DFT results

ordered Ge₀.₂₅Si₀.₇₅ [R3̄m, No. 166] by r²SCAN => ΔEf 0.01 eV/atom
(001)-oriented BiPbLa₂ surface [I4₁/amd, No. 141] by RPBE => DFT-RPBE adsorption energy Ead of molecularly adsorbed N₂ -0.51 eV
B20 GaPt by the RPA on two polymorphs (on r2SCAN's orbitals) => random-phase approximation (RPA) energy referenced to the alternative crystal structure -27 meV per atom
AgYSrS₃ [C2/m, No. 12] by r²SCAN => B0 64 GPa
(101̄)-oriented GaInTe₃ surface [Cc, No. 9] by r2SCAN+rVV10 => E_surf 0.45 J/m²
Fe₂ThSiC [Cmcm, No. 63] by r²SCAN => shear modulus 90 GPa, tensile modulus 223 GPa
BiAs3O9 [P-3m1], face: (0 0 1) by a learned potential, on slabs that it relaxed and DFT didn't => mean surface energy γ of the equilibrium morphology (slabs relaxed by ML force field, not by DFT) 0.63 J/m², fractional contribution of the dominant facet family to the Wulff surface area, using MLFF-relaxed rather than DFT-relaxed slabs 42 %, equilibrium morphology flatness from MLFF-optimised slabs without DFT re-optimisation 1.47, equilibrium crystal shape (ECS) elongation from MLFF-relaxed slabs without DFT relaxation 1, sphericity of the equilibrium crystal shape from slabs relaxed with a machine-learning potential rather than DFT 0.91, Wulff area fraction of {001} from slabs relaxed with a machine-learned potential and not with DFT 4 %
AgCa₃Si₃ [C2/m, No. 12] by r²SCAN => average volume per atom 22.6 Å³/atom
BiLi₂Cs [R3̄m, No. 166] by r2SCAN+rVV10 => calculated band gap Eg 0.00 eV
B20 chromium monogermanide by PBEsol => shear modulus 101 GPa, tensile modulus 253 GPa
(110)-oriented Hf₄ScTe₄ surface [I4/m, No. 87], slab: large by r²SCAN => DFT-r2SCAN adsorption energy of atomic hydrogen -0.79 eV
FeNdBaO₄ [Pnma, No. 62] by r2SCAN+U (remark: 4f moments left out) => net spin moment 0.00 Bohr magnetons per atom